[HSE06] Ir₂AuTe₄ in Fd-3m, bromine replacing tellurium, 1 in 32: density of electronic states g(E) within roughly 0.4 eV on either side of the Fermi level = 0.297 states/eV per atom
[r²SCAN+D3(BJ)-ATM] stannite-type copper zinc germanium sulfide, tungsten replacing copper, 1 in 8 (remark: doubtful: a missing or small moment may come from starting with too little spin, or none): substitutional energy = 3.54 eV
[r2SCAN] V₂Ru in I4/mmm, neutral missing ruthenium atom, 27-atom cell, Ru-rich: defect formation enthalpy ΔHf = 3.34 eV
[TASK] Sr2SeBr2, Te substituting for Br in a sheet, 1 in 14 (remark: doubtful: differences from other cells or methods may come from unequal k-meshes, smearings or other settings): maximum site-projected spin moment = 0.474 Bohr magnetons
[GFN1-xTB (tight binding)] SnGe₂Si₄ in Imm2, neutral missing tin atom (next to 2 Ge and 2 Si), 28-atom cell: theoretical gap between the highest occupied and lowest unoccupied levels = 0.000 eV
[HSE06] alpha-lithium nitridovanadate, neutral nitrogen-on-lithium antisite defect (next to 4 Li, 4 N and 2 V), 48-atom cell (remark: doubtful): theoretical maximum gap around the Fermi energy = 1.809 eV
[r²SCAN+D3(BJ)] Be₂H₄BNO₃F₂ in R3, tin replacing boron, 1 in 4 (remark: doubtful: two programs disagree under rVV10): maximum site-projected spin moment = 0.146 Bohr magnetons
[PBEsol] MnBe₃Se₄ in P-43m (remark: not the ground state): formation energy = -0.61 eV/atom
[r2SCAN] FeNiAu₂ in P4mm, palladium replacing nickel, 1 in 8 (remark: doubtful: it relaxed to a cell whose proportions differ from the given one's by over 8%): substitutional energy = -0.14 eV
[HSE06] silicon diselenide in I-42d: theoretical energy gap = 3.43 eV; vs measured: SiSe2 (phase not stated): band gap 2.4 eV
[mBEEF] YHfGe in P4/nmm, zirconium replacing hafnium, 1 in 8: density of electronic states g(E) within roughly 0.4 eV on either side of the Fermi level = 0.714 states/eV per atom
[SevenNet-l3i5 (machine-learned potential)] Mo₃GaSe₃ in P6₃/m, aluminum replacing gallium, 1 in 4: substitutional energy = 0.82 eV
[PBEsol] Zr₅Ag in P4/mmm, (101) face, 6.1 Å film: surface energy = 1.86 J/m^2
[HSE06] Zr₂PdNi₂, (100) film, about 10 Å thick (on the ordered crystal's own axes), with Cu for the outermost Ni: theoretical energy gap = 0.00 eV
[r2SCAN] CaLaAgTe₃ in P2₁/m: mean nearest-neighbour (NN) distance of calcium for a coordination number of 6 = 3.175 Å
[r²SCAN+rVV10] ScPtNiSn in F-43m, (110) face, 9.0 Å film: surface energy = 1.41 J/m^2
[BLYP] Cs₂Cd₂SPo₂ in C2/m, (010) face, 7.1 Å film: electron affinity (EA) = 2.31 eV
[r²SCAN+rVV10] Ni₆Zn₂C in Fm-3m: average volume per atom = 10.4 Å3/atom
[r2SCAN] Ca₃Ni₂Sn₄ in C2/m: density of electronic states g(E) within roughly 0.4 eV on either side of the Fermi level = 0.505 states/eV per atom
[r2SCAN] MgScAu₂ in P6₃/mmc: density of electronic states g(E) within roughly 0.4 eV on either side of the Fermi level = 0.534 states/eV per atom
[r2SCAN] Y₆ZnSe₅ in C2/m, (010) face, 18.2 Å film: surface energy = 0.92 J/m^2
[PBEsol] BaIrNiZn in R3m, gold replacing zinc, 1 in 8: density of electronic states g(E) within roughly 0.4 eV on either side of the Fermi level = 0.704 states/eV per atom
[optB88-vdW] Z phase (NbCrN), (110) face, 10.6 Å film (remark: doubtful: it includes the strain energy of another functional's geometry): surface energy = 2.28 J/m^2
[r2SCAN] ordered Ba₀.₅Sr₁.₅Zn in P4mm, (110) face, 11.1 Å film (remark: doubtful): density of electronic states g(E) within roughly 0.2 eV on either side of the Fermi level = 1.043 states/eV per atom
[r2SCAN] NaBaZrNbO₆ in F-43m, neutral oxygen interstitial, 30-atom cell: total spin moment per cell = 2 Bohr magnetons, maximum site-projected spin moment = 1.223 Bohr magnetons
[HSEsol] Mg₅AgIn₄ in P4/mmm, (110) face, 4.6 Å film (remark: doubtful: it includes the strain energy of another functional's geometry): surface energy = 0.73 J/m^2
[r2SCAN] Ca₄Ir₄Ru₃Au in P2/m: compression modulus = 157 GPa
[r2SCAN] TaWCo₉Cu in R3m, zirconium replacing tantalum, 1 in 4: density of electronic states g(E) within roughly 0.4 eV on either side of the Fermi level = 0.758 states/eV per atom, spin polarization around the Fermi energy = -61.71 %, total spin moment per cell = 39.73 Bohr magnetons, maximum site-projected spin moment = 1.648 Bohr magnetons
[r²SCAN+SOC] BaRh4Sn6 in I-42m: density of electronic states g(E) within roughly 0.4 eV on either side of the Fermi level = 0.298 states/eV per atom
[PBEsol] HfV3Bi2 in Cmcm: magnetic moment per atom = 0.15 μ_B/atom
[HSE06] PdPb₂ in I4/mcm, (100) face, 6.9 Å film (remark: doubtful): work function = 3.54 eV
[r2SCAN] Nb4V2Mo3 in P-3m1, (11-20) surface, 6.7 Å film: average nearest-neighbor distance = 2.648 Å, slab thickness d between the centres of the outermost atoms = 4.563 Å, minimum nearest-neighbour distance = 2.558 Å